## a 2-atom Au cluster on monolayer 1T-SnS2, unreacted with the surface
r²SCAN+rVV10 results
remark: this method missed its lab check
energy of the heaped or upright form relative to the flat-lying form: -0.08 eV

## cluster of 3 ruthenium atoms on the (101) face of α-cristobalite SiO2 bearing 4.9 NH2 groups per square nanometer, not reacted with the substrate
r²SCAN+rVV10 results
remark: this method missed its lab check; may include a change of the surface itself; rests on an intact structure that is metastable against reacting with the surface; the surface is metastable, as it has a lower form
energy of the heaped or upright form relative to the flat-lying form: -0.03 eV

## 6-atom Fe cluster on TiN(111) terminated by a complete O layer at the positions of the next N layer, not reacted with the substrate
r²SCAN+rVV10 results
remark: this method missed its lab check; an idealized termination
energy of the heaped or upright form relative to the flat-lying form: -0.78 eV

## Rh_5/β-Si3N4(10-10) with surface NH2 and NH densities of 4.5 and 4.5 nm⁻², respectively, not reacted with the substrate
DFT-PBEsol results
remark: the same calculation in r2SCAN+rVV10 missed its lab check; may include a change of the surface itself; an atom lies within the surface
energy of the heaped or upright form relative to the flat-lying form: -1.71 eV